Relaxed structures from a DFT study of an ordered monolayer of the sulfonic acid C4H10O3S (R-SO3H → RSO3* + H*, R = butyl, H* on a surface anion) on bare α-Al2O3(0001)

They can include metastable forms, forms that only their symmetry keeps from distorting, and reference structures, such as a clean host or a free molecule. Many lattices were held, and may come from another functional. Learned potentials proposed many of the starting structures, and made any amorphous part.

A slab (24 Al, 8 C, 20 H, 42 O and 2 S atoms), relaxed in rev-vdW-DF2 with the first 15 atoms held:
96
Lattice="1.7966 12.4468 0 -4.4914 1.5559 0 0 0 36" pbc="T T F"
Al -4.49 1.556 1
Al -0.897 4.668 1
Al -1.796 9.335 1
O -1.574 0.59 1.137
O -3.192 2.625 1.137
O -0.621 3.009 1.137
O -2.472 5.258 1.137
O 0.401 5.737 1.137
O -1.519 7.677 1.137
O 1.121 8.369 1.137
O -0.498 10.404 1.137
O -2.417 12.344 1.137
Al -3.592 4.149 2.002
Al 0.001 7.261 2.002
Al -0.897 11.929 2.002
Al -1.794 2.081 2.298
Al -2.694 6.741 2.312
Al 0.896 9.85 2.295
O -0.209 1.623 3.295
O -2.186 3.673 3.311
O -3.866 5.605 3.303
O -1.114 6.288 3.312
O -3.103 8.336 3.301
O -0.288 8.714 3.304
O -2.019 10.958 3.288
O 0.504 11.439 3.292
O -1.185 13.378 3.286
Al -0.002 0.002 4.161
Al -0.876 4.682 4.223
Al -1.813 9.325 4.178
Al -3.558 4.162 4.635
Al -0.911 11.925 4.608
Al -0.019 7.251 4.667
O -3.352 2.466 5.497
O -0.597 3.239 5.473
O -1.556 7.881 5.513
O -3.178 9.847 5.503
O -0.73 10.316 5.484
O -2.405 12.545 5.516
O 0.399 12.917 5.454
O -2.289 5.145 5.558
O 0.213 5.634 5.556
Al -1.719 2.096 6.33
Al 0.829 9.88 6.372
Al -2.725 6.737 6.606
Al -1.805 9.298 6.771
Al 1.787 12.403 6.755
Al -0.932 4.674 6.872
O -0.438 1.502 7.531
O -0.223 8.91 7.555
O 0.686 11.288 7.608
O -2.102 3.465 7.674
O 0.585 4.19 7.742
O -2.952 8.288 7.739
O -1.3 6.21 7.76
O -2.088 10.906 7.823
O -1.226 13.423 7.906
Al -3.676 4.081 8.163
Al -0.041 7.313 8.234
H -2.642 1.704 8.45
H -2.794 10.768 8.491
Al -0.606 11.785 8.607
O -3.904 3.43 9.902
O -1.544 0.541 9.964
O 0.016 8.043 9.982
O -0.688 10.467 10.007
H -1.736 3.179 10.668
S -0.487 1.232 10.757
S -0.624 9.164 10.76
O -1.897 8.784 11.316
C -1.273 2.639 11.508
H -3.928 5.336 11.61
H -3.032 11.419 11.582
O -4.375 1.928 11.75
H -1.377 5.347 11.847
H -2.083 2.24 12.139
C 0.538 9.504 12.068
C -0.286 3.526 12.266
H 0.747 8.529 12.534
H -0.255 11.463 12.505
C -0.96 4.824 12.728
H 0.854 6.031 12.791
C -0.028 10.529 13.047
H 0.123 2.979 13.134
H -1.815 4.584 13.385
C 0.017 5.75 13.451
H -0.977 10.153 13.47
H -2.566 12.696 13.736
H -0.489 6.673 13.779
C 0.961 10.835 14.175
H 0.44 5.263 14.346
H 0.279 12.871 14.523
H 1.151 9.914 14.759
C 0.441 11.94 15.093
H -0.52 11.659 15.553
H 1.152 12.161 15.904
